DFT results

We ran r2SCAN on LaCuGaGe (Cmcm) and found that its theoretical band gap is 0.00 eV.

We ran r2SCAN+rVV10 on CuGa3P2Se2 (P-4m2) and found that its lattice thermal conductivity in its best direction at 300 K by the Boltzmann equation in r2SCAN is 13.58 W/(m K).

When Y2In2Se (R-3m) is calculated with r2SCAN, the ratio of the second-greatest to the greatest of the three principal plasma energies is 1, the share of sunlight that a flat surface absorbs is 41 %, the transmittance of daylight through a film 10 nm thick is 38 %, the plasmonic quality −ε1/ε2 at 633 nm is 0.29, the reflectance at 633 nm is 53 % and the contrast of the reflectance between polarisations at 633 nm is 6 points.

We ran PBEsol on BiTiO4 (P-1) (temperature: 300) and found that its lattice thermal conductivity along c at 300 K by the Boltzmann equation in PBEsol is 2.64 W/(m K).

When Mg2ZnN2 (I4/mmm) is calculated with HSE06, the net magnetic moment is 0.00 μB/atom.

We ran r2SCAN+rVV10 on CsPrMnTe3 (Cmcm) (remark: without scattering by spins) and found that its lattice thermal conductivity along a at 300 K by the Boltzmann equation in r2SCAN is 1.57 W/(m K), its lattice thermal conductivity along b at 300 K by the Boltzmann equation in r2SCAN is 0.42 W/(m K), its lattice thermal conductivity along c at 300 K by the Boltzmann equation in r2SCAN is 1.03 W/(m K), its mean lattice thermal conductivity with one isotope of each element at 300 K by the Boltzmann equation in r2SCAN is 1.01 W/(m K) and its lattice thermal conductivity in its best direction at 300 K by the Boltzmann equation in r2SCAN is 1.57 W/(m K).

When NaInSe2 (R-3m) (temperature: 300, carriers: electrons, doping: 19) is calculated with AMSET in r2SCAN with spin-orbit coupling, the mobility of electrons at 300 K by AMSET is 49 cm²/(V s), the Seebeck coefficient with 10¹⁹ electrons per cm³ at 300 K by AMSET is -258 μV/K and the peak power factor with electrons at 300 K by AMSET is 22.1 μW/(cm K²).

When LiGe3SbTe5 (Cm) is calculated with r2SCAN, the volume is 28.2 Å³/atom.

We ran r2SCAN on the (100) surface of Ce3Ga (Pm-3m) and found that its work function is 2.70 eV.

We ran derived from AMSET without the carriers' screening of phonons (r2SCAN's bands fitted to HSE06's, with spin-orbit coupling), and from the phonons' Boltzmann equation (r2SCAN) on tetragonal copper(I) sulfide and found that its peak figure of merit with electrons at 600 K for the lattice scaled from 300 K is 0.741.

When LiTl4F5 (I4/m) is calculated with r2SCAN+rVV10, the bulk modulus is 31 GPa.

When SiTe (Pnma) is calculated with r2SCAN+D4, the formation energy is 0.26 eV/atom.

When NaLa5Te8 (I-4) is calculated with r2SCAN, the net magnetic moment is 0.00 μB/atom.

When InSb3Te6 (P21/m) is calculated with strained cells' levels (r2SCAN, without spin-orbit coupling), the electrons' deformation potential is 2.7 eV.

When ZrSeBr (Pmmn) is calculated with r2SCAN, for the best-conducting or the mean polarisation, the energy of the lowest plasmon for the best-conducting or the mean polarisation is 2.02 eV.

When Sr2OsTaO6 (C2/m) is calculated with r2SCAN, with independent particles, the film's extinction coefficient k at 365 nm is 1.08 and the film's refractive index n at 365 nm is 1.56.